Calculations on dugganite-type Pb3Mn3TeO14P2 with r2SCAN+U yield an effective mass of electrons of 0.55 mₑ. With r2SCAN+rVV10, we obtain for K3HPo (Pm-3m) an effective mass of electrons of 0.50 mₑ. With r2SCAN+rVV10, we obtain for BiNa3Cl6 (C2) an effective mass of electrons of 1.80 mₑ. Calculations on C24H23NO5S (P1) with r2SCAN+rVV10 yield an effective mass of electrons of 6.60 mₑ. With r²SCAN, we obtain for AgKSO4 (P63) an effective mass of electrons of 0.61 mₑ. Calculations on RbTiF5 (Imma) with r²SCAN yield an effective mass of electrons of 6.00 mₑ. With r²SCAN, we obtain for Zn2LaPN4 (I-42m) an effective mass of electrons of 0.35 mₑ. Calculations on RbPuBrCl3 (C2/m) with r2SCAN+rVV10 yield an effective mass of electrons of 12.00 mₑ. With r2SCAN+rVV10, we obtain for ordered Sr2PI0.5Br0.5 (R-3m) an effective mass of electrons of 0.45 mₑ. Calculations on VCaP4O12 (C2/c) with r2SCAN+U yield an effective mass of electrons of 0.54 mₑ. With r2SCAN+rVV10, we obtain for SrRe2O8 (P-3m1) an effective mass of electrons of 2.00 mₑ. Calculations on C30H22Br8Cd2N4O12 (P-1) with r2SCAN+rVV10 yield an effective mass of electrons of 3.00 mₑ.